First-principles data

* LaBiSb (Cmcm): r2SCAN+rVV10 electron occupation of the 5d subshell per lanthanum atom 2.2, electron occupation of the 4f subshell per lanthanum atom 0.2, occupied La 4f band centre relative to E_F -1.42 eV, electron occupation of the 6s subshell per bismuth atom 1.7, occupied Bi 6s band centre relative to E_F -11.07 eV, electron occupation of the 6p subshell per bismuth atom 3.3
* tetragonal FrLiZnTe2 (I-4m2): r2SCAN+rVV10 Li–Te nearest-neighbor distance 2.73 Å, Zn–Te nearest-neighbor distance 2.73 Å, Fr–Te nearest-neighbor distance 3.96 Å
* tetragonal LiBaGaSb2 (I-4m2): r2SCAN+rVV10 average net Bader charge per Li atom 0.86 e, average net Bader charge per Ba atom 1.34 e, average net Bader charge per Ga atom 0.19 e, average net Bader charge per Sb atom -1.20 e
* monoclinic NaGeTeO5 (C2/c): DFT-r2SCAN DOS at E_F with SOC 0.07 per eV per atom
* monoclinic LaZnIn4 (P21/m): DFT-r2SCAN R(450 nm) 67 %, R(550 nm) 66 %, R(633 nm) 66 %, R(650 nm) 67 %
* Ca2Pt2Bi (C2/c): DFT-r2SCAN absorptive part ε_2 of the interband dielectric function averaged from 800 to 2500 nm 20
* FrLu3F10 (P3m1): DFT-r2SCAN Bader volume averaged over Fr sites 40.5 Å^3, Bader volume averaged over Lu sites 11.5 Å^3, Bader volume averaged over F sites 15.9 Å^3
* orthorhombic VWMo14 (Cmmm): DFT-r2SCAN DOS at E_F with SOC 0.50 per eV per atom
* monoclinic C7H6AgClO3 (C2/c): r2SCAN+rVV10 H–O nearest-neighbor distance 0.98 Å, H–C nearest-neighbor distance 1.08 Å, C–O nearest-neighbor distance 1.27 Å, distance between nearest carbon atoms 1.38 Å, C–Cl nearest-neighbor distance 1.73 Å, Ag–O nearest-neighbor distance 2.10 Å
* Ta2SeS3 (P-6m2): r2SCAN+rVV10 average net Bader charge per Ta atom 1.81 e, average net Bader charge per Se atom -0.78 e, average net Bader charge per S atom -0.94 e
* monoclinic Cs3NdPm2S6 (C2/m): r2SCAN+rVV10 electron occupation of the 5p subshell per cesium atom 6.0, band center ε_5p − E_VBM of occupied Cs states -7.79 eV, electron occupation of the 5d subshell per neodymium atom 1.8, electron occupation of the 5d subshell per promethium atom 1.8, electron occupation of the 3p subshell per sulfur atom 4.9, band center ε_3p − E_VBM of occupied S states -1.20 eV
* tetragonal Ca2NiCu3Ge4 (P-4m2): DFT-r2SCAN abs(C_Q) for Ni 0.812 MHz, maximum nickel nuclear quadrupole resonance (NQR) frequency 0.406 MHz
* cubic HfCrCo4 (F-43m): DFT-r2SCAN ε_1 at 633 nm -2.4, ε″(633 nm) 27
* Sc2Au4ZnIn (R-3m): DFT-r2SCAN ρλ along the worst axis 13.0 ×10⁻¹⁶ Ω m²
* hexagonal CaIn2Sb2 (P63/mmc): r2SCAN+rVV10 (remark: metallic, and in good metals electrons carry most of the heat) bulk-to-shear modulus ratio 1.76, longitudinal sound velocity 3.79 km s⁻¹, shear wave velocity 2.15 km s⁻¹, mean sound speed 2.39 km s⁻¹, characteristic Debye temperature Θ 225 K, lower limit of lattice thermal conductivity 0.45 W/m-K
* monoclinic Gd3SbO3 (C2/m): DFT-r2SCAN n-type DOS effective mass 3.4 m₀, conduction band effective density of states N_c at 300 K 1.6e+20 cm⁻³, spacing of the two lowest conduction bands in the spin channel of the CBM 0.03 eV, hole effective mass m_h* 0.38 m₀, hole DOS mass m_dh 1.8 m₀, effective density of states in the valence band at 300 K 5.9e+19 cm⁻³